Calculated properties

| compound | symmetry | theory | result |
|---|---|---|---|
| Dy3Tl5 | Cmcm, No. 63 | r2SCAN meta-GGA | distance between the nearest dysprosium and thallium atoms 3.08 Å; first-neighbor distance r(Tl–Tl) 3.12 Å |
| C12H13NOS | P2_1, No. 4 | r2SCAN+rVV10 | distance between the nearest carbon and hydrogen atoms 1.08 Å; distance between the nearest carbon and oxygen atoms 1.21 Å; distance between the nearest carbon and nitrogen atoms 1.36 Å; first-neighbor distance r(C–C) 1.39 Å; distance between the nearest carbon and sulfur atoms 1.64 Å |
| Ca3CuAl3 | C2/m | r2SCAN meta-GGA | distance between the nearest copper and aluminum atoms 2.49 Å; first-neighbor distance r(Al–Al) 2.71 Å; distance between the nearest calcium and copper atoms 3.09 Å; distance between the nearest calcium and aluminum atoms 3.16 Å |
| TiPS | Immm, No. 71 | r2SCAN meta-GGA | first-neighbor distance r(P–P) 2.23 Å; distance between the nearest titanium and sulfur atoms 2.47 Å |
| PbIn2I2Br2 | C2/m, No. 12 | r2SCAN+rVV10 | distance between the nearest lead and bromine atoms 3.03 Å; distance between the nearest lead and iodine atoms 3.21 Å; distance between the nearest indium and iodine atoms 3.28 Å |
| C10H8N2O4 | P21 | r2SCAN+rVV10 | distance between the nearest carbon and hydrogen atoms 1.08 Å; distance between the nearest carbon and oxygen atoms 1.21 Å; distance between the nearest oxygen and nitrogen atoms 1.23 Å; first-neighbor distance r(C–C) 1.39 Å; distance between the nearest carbon and nitrogen atoms 1.40 Å |
| SrHfPt | P4/nmm, No. 129 | r2SCAN meta-GGA | distance between the nearest hafnium and platinum atoms 2.68 Å; distance between the nearest strontium and platinum atoms 3.41 Å |
| Nb2Fe3Pt4 | C2/m, No. 12 | r2SCAN meta-GGA | distance between the nearest iron and platinum atoms 2.68 Å; distance between the nearest niobium and platinum atoms 2.73 Å |
| Na3SbS3 | P2_13, No. 198 | r2SCAN meta-GGA | distance between the nearest antimony and sulfur atoms 2.44 Å; distance between the nearest sodium and sulfur atoms 2.86 Å |
| Sr3Ga4Al2 | C2/m, No. 12 | r2SCAN meta-GGA | first-neighbor distance r(Ga–Ga) 2.62 Å; distance between the nearest gallium and aluminum atoms 2.64 Å; distance between the nearest strontium and gallium atoms 3.19 Å |
| Ca2Rh3Ir3B4 | P2/m, No. 10 | r2SCAN meta-GGA | distance between the nearest iridium and boron atoms 2.17 Å; distance between the nearest rhodium and boron atoms 2.17 Å; first-neighbor distance r(Ca–Ca) 2.92 Å |
| C10H7BrN2O2 | P-1, No. 2 | r2SCAN+rVV10 | distance between the nearest hydrogen and nitrogen atoms 1.03 Å; distance between the nearest carbon and hydrogen atoms 1.08 Å; distance between the nearest carbon and oxygen atoms 1.21 Å; distance between the nearest carbon and nitrogen atoms 1.29 Å; first-neighbor distance r(C–C) 1.35 Å; distance between the nearest carbon and bromine atoms 1.90 Å |
| NiIr3 | R-3m, No. 166 | r2SCAN meta-GGA | distance between the nearest nickel and iridium atoms 2.58 Å; first-neighbor distance r(Ir–Ir) 2.69 Å |
| Rb3NaIrO4 | C2/c | r2SCAN meta-GGA | distance between the nearest iridium and oxygen atoms 1.91 Å; distance between the nearest sodium and oxygen atoms 2.27 Å; distance between the nearest rubidium and oxygen atoms 2.82 Å |
| BaZr(PO4)2 | P-3 | r2SCAN meta-GGA | distance between the nearest phosphorus and oxygen atoms 1.51 Å; distance between the nearest zirconium and oxygen atoms 2.07 Å; distance between the nearest barium and oxygen atoms 3.01 Å |
| Ba2PbOsO6 | P-1, No. 2 | r2SCAN meta-GGA | distance between the nearest osmium and oxygen atoms 1.91 Å; distance between the nearest lead and oxygen atoms 2.45 Å; distance between the nearest barium and oxygen atoms 2.68 Å |
| LaInO3 | R-3c, No. 167 | r2SCAN meta-GGA | distance between the nearest indium and oxygen atoms 2.15 Å; distance between the nearest lanthanum and oxygen atoms 2.34 Å |
| C7H4INO4 | P2_1/c, No. 14 | r2SCAN+rVV10 | distance between the nearest hydrogen and oxygen atoms 1.00 Å; distance between the nearest carbon and hydrogen atoms 1.08 Å; distance between the nearest carbon and oxygen atoms 1.23 Å; distance between the nearest oxygen and nitrogen atoms 1.23 Å; first-neighbor distance r(C–C) 1.38 Å; distance between the nearest carbon and iodine atoms 2.09 Å |
| Tb5O4(SeO3)2Cl3 | C2/m, No. 12 | r2SCAN meta-GGA | distance between the nearest selenium and oxygen atoms 1.66 Å; distance between the nearest terbium and oxygen atoms 2.20 Å; distance between the nearest terbium and chlorine atoms 2.83 Å |
| KEu4F10 | I4/m, No. 87 | r2SCAN meta-GGA | distance between the nearest europium and fluorine atoms 2.45 Å; distance between the nearest potassium and fluorine atoms 2.64 Å |
| Mn2Rh | Pnma, No. 62 | r2SCAN meta-GGA | distance between the nearest manganese and rhodium atoms 2.63 Å |
| VMnB2 | Amm2, No. 38 | r2SCAN meta-GGA | first-neighbor distance r(B–B) 1.79 Å; distance between the nearest manganese and boron atoms 2.21 Å; distance between the nearest vanadium and boron atoms 2.21 Å |
| YRuGa4 | P2_1/m, No. 11 | r2SCAN meta-GGA | distance between the nearest ruthenium and gallium atoms 2.45 Å; first-neighbor distance r(Ga–Ga) 2.56 Å; distance between the nearest yttrium and gallium atoms 2.94 Å |
| BaCaAu4Sn2 | R-3m | r2SCAN meta-GGA | distance between the nearest calcium and gold atoms 2.89 Å; distance between the nearest gold and tin atoms 2.94 Å; distance between the nearest barium and gold atoms 3.38 Å |